Task: estimate the HSE result for Cr on Sb's site in BiSbTe3 in P2/m (an ordered alloy) (remark: an unsure finite-size correction; spin-orbit coupling matters here, and is left out; less sure for a partly filled d or f shell; this method missed its lab check).
Answer: acceptor level (0/-) above Ev 0.39 eV and acceptor level (0/-) below Ec 0.25 eV

Q: What does PBEsol + non-self-consistent spin-orbit coupling on rescaled r2SCAN geometries give for a free-standing 0.87 nm diameter [010] nanowire of palladium monosilicide in Pnma (14 atoms per repeat, as Pd7Si7, 300 K, current along the wire) (remark: not checked against measurements)?
A: The G_ball is 3.99 G₀, the ballistic conductance per unit area is 0.520 ×10¹⁵ S/m², the ballistic conductance per area normalized to the bulk value is 1.06 and the conductivity normalised by its bulk value at the same constant τ is 0.578.

Task: estimate the ωB97M-V//r2SCAN+rVV10 result for the etch step SOCl2(g) → 2 Cl (each on 1 W) + SO (on 1 O) (SOCl2 breaking its S-Cl bond) on bare monoclinic WO3(001) (1.08 nm² cell) (remark: not checked against measurements).
Answer: ΔE‡ relative to the adsorbed state 0.74 eV, transition-state energy relative to the separated reactants 0.08 eV, activation energy of the reverse reaction 0.53 eV and overall barrier (largest rise from any state to a later one) 0.74 eV

Task: estimate the rev-vdW-DF2//r2SCAN+rVV10 result for the etch step (*N)2(*NH)SiF + HCl(g) → (*N)(*NH)SiClF + *NH (HCl breaking the Si-N back bond (to *N)) on amorphous Si3N4 with 4.3 NH2 and 4.3 NH per nm² (at the Si that starts bonded to F at 1.61, N at 1.70, N at 1.78 and N at 1.82 Å, whose 1.78 Å bond breaks, 1.16 nm² cell) (remark: not checked against measurements; a proton is already shared or passed in the adsorbed state; one patch of a glass that a learned potential made; one site of one small amorphous model; the surface is metastable, as it has a lower form).
Answer: adsorption energy E_ads before reaction (negative = exothermic) -1.09 eV

Task: estimate the PBEsol on HSE06 geometries result for a nearest-neighbor Ga_Si–H_i pair in 4H-silicon carbide (4H polytype, charge -1, spin 1/2, on the quasi-cubic site of Si, about Cs symmetry, nucleus: C with 4 Si at 1.88 to 1.91 Å, 2.3 Å from the atom with the most spin) (remark: this charge is never the stable one).
Answer: ¹³C Fermi contact term a 17.6 MHz, anisotropic ¹³C HFC A_aniso (A∥ = A_iso + 2A_aniso) 3.84 MHz and Voronoi spin population of the atom 0.037 electrons

Q: What does PBEsol at r2SCAN's lattice give for a nearest-neighbor V_Zn–H_i pair in zinc-blende ZnS in F-43m (charge -1, C3v symmetry, local vibrational mode: the highest of 3, mainly a stretch of S-H)?
A: The harmonic frequency calculated in the 64-atom host supercell with one k-point is 2351 cm⁻¹.

Task: estimate the r²SCAN result for B on Ga's site at the threading screw (c-type) dislocation in gallium(III) nitride in P63mc (Burgers vector [0001], line along [0001], lowest core structure found, one defect per 10.4 Å of line) (remark: not checked against measurements).
Answer: (+2/0) transition level above the bulk valence band maximum for the defect at the dislocation core 1.26 eV and (0/-2) transition level above the bulk valence band maximum for the defect at the dislocation core 2.16 eV

Q: What does r²SCAN give for an In atom (bonded to 5 O; 3.50 Å from the defect) at an O vacancy (charge +2; the missing O was bonded to 2 In, 1 Ga and 1 Zn; nearest metals In at 2.0 Å, Ga at 2.1 Å, In at 2.6 Å, Zn at 2.8 Å and Zn at 3.2 Å) in a-In–Ga–Zn–O with cation ratio In:Ga:Zn = 3:1:2 (remark: such values missed their lab check, which had only other elements; a learned potential made the glass; includes a lasting rearrangement of the glass; the sign means little, as η is near 1)?
A: The C_Q(¹¹⁵In) is -134 MHz and the η (EFG) is 0.96.

Q: What does optB88-vdW//rev-vdW-DF2 give for (CH3)2NNH2* → CH3N(CH2)NH2* + H* on Mo(110) precovered with 8.0 Cl/nm² (1.12 nm² cell) (remark: the same calculation in rev-vdW-DF2 missed its lab check on clean surfaces' barriers; the layer rearranges into a higher form than its reference, and a lower one may exist; the barrier may be too high, as the path starts above the reactants' lowest state)?
A: The activation energy (Ea) relative to the adsorbed reactant state is 1.12 eV.

Task: estimate the DD-RSH-CAM result for a Co_Nb center in B-niobia in C2/c.
Answer: nearest-neighbour Co–O distance, charge state +3 1.77 Å, Co displacement from the ideal lattice site, charge state +3 1.47 Å, nearest-neighbour Co–O distance, charge state -1 1.91 Å, Co displacement from the ideal lattice site, charge state -1 0.20 Å, nearest-neighbour Co–O distance, charge state -2 1.86 Å and Co displacement from the ideal lattice site, charge state -2 0.16 Å

Task: estimate the DD-r2SCAN result for Mg on Ti's site in tetragonal SrTiO3 in I4/mcm (net spin 0 μB at charge 0 and 1 μB at charge -1, in a metastable form at charge -1) (remark: one charge is never the lowest (negative U); depends on the cell's size; may include a distortion of the host itself; from an extrapolated curve; such values missed their lab check).
Answer: relaxation energy in charge state 0, from the equilibrium geometry of charge state -1 3.70 eV and relaxation energy in charge state -1, from the equilibrium geometry of charge state 0 4.34 eV

Task: estimate the r²SCAN result for an added Mg atom in Ti2AlN in P63/mmc (having taken the site of one Al, which it pushed off).
Answer: magnetic moment on the Mg atom 0 μB, defect relaxation volume 16.9 Å^3, shortest Mg-Ti interatomic distance 2.83 Å and shortest Mg-Al interatomic distance 2.96 Å

Task: estimate the DFT-LDA result for a bilayer of α-In2Se3-type In2Te3 (fourfold side down) on α-In2Se3-type In2Te3 (fourfold side up) in AcBbA AbBcA stacking (sites lettered from the bottom, anions in capitals) (remark: not checked against measurements; a layer's own planes slip at some shifts, so it may keep its form only by symmetry).
Answer: E − E(AcBbA BcCaB) 108.93 meV per unit cell and interlayer gap Δz between the interfacial atomic planes 4.080 Å

Task: estimate the PBEsol on r2SCAN+rVV10 geometries result for the short-circuited TiN(111)/Pca2_1-Hf0.5Zr0.5O2(001)/TiN(111) heterostructure with each electrode terminated by its Ti plane (8 cation planes thick, ordered alloy, rock-salt TiN strained to fit the film, abrupt single-domain model, polarization counted from cubic fluorite, with W in place of all the outermost cations and 1 O added for each outermost cation at its top interface, polarized toward the top interface) (remark: not checked against measurements; sensitive to spin; the reference film became distorted at an interface).
Answer: top-interface CBO shift from the stoichiometric-interface value 1.72 eV

Task: estimate the HSE result for Al on Y's site in cubic Y2O3 in Ia-3 (charge +2, spin 1, on the Y site with 6 O at a mean 2.28 Å, about C2 symmetry, nucleus: Y with 6 O at 2.22 to 2.48 Å, 2.34 Å from the atom with the most spin, mean of 2 alike) (remark: the isotropic part lacks core polarization).
Answer: ⁸⁹Y hyperfine A-tensor eigenvalue of smallest magnitude 2.58 MHz, intermediate-magnitude principal component of A(⁸⁹Y) 2.63 MHz and largest-magnitude principal value of the ⁸⁹Y hyperfine tensor 2.92 MHz

Task: estimate the PBEsol ΔSCF on r2SCAN+rVV10 geometries result for a surface Ru atom (bonded to O and 9 Ru, and to 2 C and Co of the adsorbate; 1.0 Å below the adsorbate-free surface's top heavy atom; one of 3 alike) beside intact adsorbed Co(CO)3(NO) on (2×2)-O/Ru(0001) (0.25 ML, hcp hollow) (coverage 0.99 per nm²) (remark: its lab check passed, but had no case like this).
Answer: Ru 3d5/2 binding energy (referenced to the Fermi level, calibrated to one measured line) 280.21 eV and ΔEB(Ru 3d5/2) relative to the substrate line 0.22 eV